First-principles data

crystal; symmetry; theory; density of states within about 0.4 eV of the Fermi level [states/eV per atom]
Fe2Co; P-6m2; hybrid DFT (HSE06); 0.896